Relaxed structures from a DFT study of a free-standing 2.2 nm thick (100) film of TaN (Fm-3m); 10 atomic layers

They can include metastable forms, forms that only their symmetry keeps from distorting, and reference structures, such as a clean host or a free molecule. Many lattices were held, and may come from another functional.

A film (10 N and 10 Ta atoms), relaxed in PBEsol:
20
Lattice="3.111 0 0 0 3.111 0 0 0 34.8" pbc="T T F"
N 3.009 2.968 7.244
Ta 1.451 1.41 7.615
Ta 3.058 3.029 9.549
N 1.507 1.478 9.738
N 2.987 2.951 11.734
Ta 1.429 1.394 12
Ta 0.028 0.027 13.967
N 1.581 1.579 14.209
N 3.044 3.031 16.152
Ta 1.483 1.47 16.41
Ta 0.065 0.095 18.385
N 1.616 1.645 18.643
N 3.085 3.099 20.587
Ta 1.526 1.54 20.83
Ta 0.12 0.175 22.797
N 1.673 1.728 23.064
N 0.042 0.087 25.059
Ta 1.602 1.648 25.249
Ta 0.1 0.156 27.183
N 1.652 1.708 27.555

A film (10 N and 10 Ta atoms), relaxed in PBEsol:
20
Lattice="3.111 0 0 0 3.111 0 0 0 34.8" pbc="T T F"
N 0 0 7.204
Ta 1.556 1.556 7.581
Ta 0 0 9.508
N 1.556 1.556 9.709
N 0 0 11.7
Ta 1.556 1.556 11.98
Ta 0 0 13.943
N 1.556 1.556 14.203
N 0 0 16.143
Ta 1.556 1.556 16.415
Ta 0 0 18.385
N 1.556 1.556 18.657
N 0 0 20.597
Ta 1.556 1.556 20.857
Ta 0 0 22.82
N 1.556 1.556 23.1
N 0 0 25.091
Ta 1.556 1.556 25.292
Ta 0 0 27.219
N 1.556 1.556 27.596

A film (10 N and 10 Ta atoms), relaxed in r2SCAN:
20
Lattice="3.111 0 0 0 3.111 0 0 0 34.8" pbc="T T F"
N 2.904 2.761 7.068
Ta 1.339 1.196 7.464
Ta 2.991 2.846 9.394
N 1.443 1.296 9.629
N 2.946 2.774 11.598
Ta 1.383 1.204 11.927
Ta 0.018 3.056 13.877
N 1.576 1.483 14.187
N 0.01 2.963 16.093
Ta 1.563 1.384 16.42
Ta 3.098 0.183 18.378
N 1.54 1.715 18.705
N 3.086 0.084 20.61
Ta 1.533 1.622 20.921
Ta 0.167 0.362 22.87
N 1.715 1.903 23.199
N 0.107 0.269 25.168
Ta 1.67 1.831 25.403
Ta 0.212 0.37 27.332
N 1.758 1.916 27.728
